## KBa4C12H8 [P-3m1]
r²SCAN+rVV10 results
bulk modulus B_0: 62 GPa

## CoAu7Bi4Sb12 [R-3]
DFT-r2SCAN results
bulk modulus B_0: 79 GPa

## potassium bismuth tin sulfide (K3Bi3SnS8) [R-3m]
r²SCAN+rVV10 results
bulk modulus B_0: 40 GPa

## NiB48As8 [Cm]
DFT-r2SCAN results
bulk modulus B_0: 193 GPa

## Ag11V4O16 [P1]
r²SCAN+U results
bulk modulus B_0: 58 GPa

## Er3WN3 [P4/nmm]
DFT-r2SCAN results
bulk modulus B_0: 198 GPa

## YSr4O4N [I4/m]
DFT-r2SCAN results
bulk modulus B_0: 100 GPa

## Mn2CoAs3 [P63/mmc]
DFT-r2SCAN results
bulk modulus B_0: 98 GPa